Calculated properties

ZrMoMn(121) surface (Imma, #74) | DFT (r2SCAN) | surface energy γ: 2.24 J/m²
μ-phase Ta$_{7}$Ni$_{6}$ | DFT (r2SCAN) | bulk modulus K: 231 GPa
Sr$_{3}$Al$_{2}$N$_{4}$ (Pnna, #52) | r2SCAN+rVV10 | bulk modulus K: 97 GPa
CuTiO3 (P21/c) | r2SCAN, with faces that a learned potential relaxed and DFT didn't | nanoparticle formation energy ΔE$_{f}$ at a size of 5 nm, using slab models relaxed only with a machine-learned interatomic potential: -2.116 eV/atom
AgVP$_{2}$Te$_{6}$ (P1, #1) | hybrid DFT (HSE06) | computed minimum direct band gap: 1.16 eV
Pd$_{4}$AlSb(114) surface (Pnma, #62) | DFT (r2SCAN) | workfunction: 4.72 eV
YbY15Pt16P16 (Fmm2) | DFT (r2SCAN) (remark: the magnetic order is undecided) | maximum atomic magnetic moment μ$_{max}$: 0.34 μ_B | magnetization: 0.00 T | absolute spin polarisation at the Fermi level: 0.00 %
Hf2Se3 (Cc) | DFT (r2SCAN) | ρ$_{calc}$: 8.73 g/cc | E$_{compound}$ − E$_{competing}$ phases: 18 meV per atom | cohesion energy: 5.51 eV/atom | total DOS at the Fermi energy: 0.44 per eV per atom
Pd$_{5}$InSe$_{2}$ (I4/mmm, #139) | r2SCAN+rVV10 | ρ$_{calc}$: 9.23 g/cc | E$_{compound}$ − E$_{competing}$ phases: 22 meV per atom | cohesion energy: 4.21 eV/atom | total DOS at the Fermi energy: 0.45 per eV per atom
LiTa$_{3}$O$_{8}$ (C2/c, #15) | DFT (r2SCAN) | total magnetic moment per atom: 0.00 Bohr magnetons per atom
Zn$_{3}$Al$_{2}$Te$_{6}$ (C2, #5) | r2SCAN+rVV10 | formation energy per atom: -0.54 eV/atom
Ag$_{2}$HgGeSeS$_{3}$ (Cm, #8), point defect Ni$_\text{Ag}$ | the study of a defect (r2SCAN, along one configuration coordinate) | full width at half maximum of the defect emission at 300 K: 0.24 eV | defect Huang-Rhys factor S: 9.1
Y$_{2}$CS (R$\bar{3}$m, #166), gap: HSE06, wavelength: 589, thickness: 500 | DFT (r2SCAN) | computed Kane energy E$_{P}$ of the lowest direct interband transition: 1.03 eV
BGO (BGO), (110) surface | DFT (r2SCAN) | ionization energy: 6.62 eV
CaTe$_{2}$O$_{5}$ (P2$_{1}$/c, #14) | DFT (r2SCAN) | total magnetic moment per atom: 0.00 Bohr magnetons per atom
Cu$_{5}$Au$_{5}$Al$_{2}$ (C2/m, #12) | DFT (r2SCAN) | formation energy per atom: -0.18 eV/atom
Co$_{3}$Ga$_{2}$ (R$\bar{3}$m, #166) | DFT (r2SCAN) | lowest antisite pair formation energy: 1.07 eV
Pd$_{5}$Ag$_{2}$Sn (I4/mmm, #139) | DFT (r2SCAN) | formation energy per atom: -0.30 eV/atom
AgMg$_{2}$GaS$_{4}$(101) surface (I$\bar{4}$2m, #121) | DFT (r2SCAN) | surface energy γ: 0.65 J/m²
Y$_{2}$SiTe (Cmcm, #63) | hybrid DFT (HSE06) | total magnetic moment per atom: 0.00 Bohr magnetons per atom
In$_{2}$AsSe (P4/mmm, #123) | r2SCAN+rVV10 | ρ$_{calc}$: 6.81 g/cc | E$_{compound}$ − E$_{competing}$ phases: 80 meV per atom | cohesion energy: 3.19 eV/atom | total DOS at the Fermi energy: 0.21 per eV per atom
Sc$_{2}$NiGe (P2$_{1}$/m, #11) | r2SCAN+rVV10 | average volume per atom: 17.8 Å³ per atom
NaTlO (C2/m, #12) | optB86b-vdW | total magnetic moment per atom: 0.00 Bohr magnetons per atom
Ni$_{3}$Pt$_{4}$Al(116) surface (I4/mmm, #139) | DFT (r2SCAN) | surface energy γ: 1.95 J/m²